First-principles data

Within DFT (r2SCAN), the (101) MnYGe surface (P4/nmm, no. 129) (10.3 Å slab) is found to have a net magnetic moment of 1.1 μB per atom.

Within DFT (PBEsol), CoLaBN (P4/nmm, no. 129) is found to have an elastic constant C33 of 291.0 GPa, an elastic constant C44 of 70.18 GPa, a Poisson's ratio (Hill average) of 0.307, a longitudinal speed of sound in a polycrystal of 6.184 km/s, a transverse speed of sound in a polycrystal of 3.263 km/s and an elastic Debye temperature of 468.5 K.

MgCd3Zn2Te6 (Cm) was studied in DFT (r2SCAN), where its hole mass (harmonic mean over directions) equals 0.302 m_e.

Within DFT-LDA, TlHF₂ (I4/mcm, no. 140) (remark: doubtful: it includes the strain energy of another functional's geometry) is found to have a formation energy of -1.9 eV per atom.

Mg3Ga (P-6m2) was studied in PBEsol+D3(BJ) (remark: doubtful), where its density of states within about 0.4 eV of the Fermi level equals 0.419 states/eV per atom.

ScRbTe₂ (R3̄m, no. 166) was studied in PET-OMat-S (machine-learned potential), where its volume equals 35 Å³ per atom.

Ba₃As (R3̄m, no. 166) was studied in DFT (PBEsol), where its elastic constant C44 equals 1.08 GPa.

PuO2 (Fm-3m) was studied in PBEsol+U (remark: doubtful), where its density of states within about 0.4 eV of the Fermi level equals 0.758 states/eV per atom and its spin polarisation near the Fermi level equals 100 %.

Ta incorporated on the Sc sublattice in Ga₂IrSc (P2₁/m, no. 11) (on 1 of 8 sublattice sites) was studied in optB88-vdW, where its density of states within about 0.4 eV of the Fermi level equals 0.552 states/eV per atom.

Within DFT (r2SCAN), P incorporated on the Se sublattice (next to 2 Ge, 3 Li and 1 Zr) in Li₂GeZrSe₄ (P2/m, no. 10) (with 6.25% phosphorus) is found to have a lattice constant a of 6.713 Å, a lattice constant b of 3.864 Å, a lattice constant c of 6.829 Å, a mean distance from the doped site to its 6 nearest neighbours of 2.643 Å and a change in volume per atom of -1.035 %.

ZnNiPt₂Sc₄ (R3̄m, no. 166) was studied in hybrid DFT (HSE06), where its density of states within about 0.4 eV of the Fermi level equals 0.498 states/eV per atom.

Within PBEsol+DMFT, Zn incorporated on the Fe sublattice in Ni₇Fe₂ (P6̄2m, no. 189) (on 1 of 6 sublattice sites) is found to have a largest lasting moment of a d shell in the paramagnet of 2.342 μB and a largest instantaneous moment of a d shell of 2.635 μB.

Pb substituting for In (site 1 of 2) in Cu15In4 (P4/mmm) (25% Pb) was studied in rVV10, where its density of states within about 0.4 eV of the Fermi level equals 0.318 states/eV per atom.

TbSeO3Cl (Pnma) was studied in DFT (r2SCAN), where its net magnetic moment equals 1.0 μB per atom.

The (100) surface of HfZrSn (Pnma) (11.7 Å film) was studied in DFT (r2SCAN), where its density of states within about 0.2 eV of the Fermi level equals 1.033 states/eV per atom.

Within BEEF-vdW, MgLaSc2Pd4 (R-3m) is found to have a density of states within about 0.2 eV of the Fermi level of 0.692 states/eV per atom.